{"formula": "bare Ru(0001) surface", "case": "HfCl4 adsorbed on a full inhibitor layer of 1-octanethiol (bound by OctSH → C8H17S* + ½ H2; 5.7 per nm²), less one molecule per cell,, 1.57 nm² slab cell, gas phase at 10 Pa", "xc": "transition-state theory on r2SCAN+rVV10", "remark": "not checked against measurements; it binds more strongly between the inhibitors; rates may be too high at low temperature; the reference layer relaxed to a lower form; with estimated vibrations", "log10 θeq of the intact molecule at 250 °C, neglecting reactions": -10.1}
{"formula": "bare W(110) surface", "case": "triisobutylaluminium adsorbed on a full inhibitor layer of (dimethylamino)trimethylsilane (bound by SiMe3(NMe2) → SiC5H14N* + ½ H2; 2.0 per nm²), less one molecule per cell,, 1.48 nm² slab cell, gas phase at 10 Pa", "xc": "transition-state theory on r2SCAN+rVV10", "remark": "not checked against measurements; with estimated vibrations", "log10 θeq of the intact molecule at 250 °C, neglecting reactions": 0.0}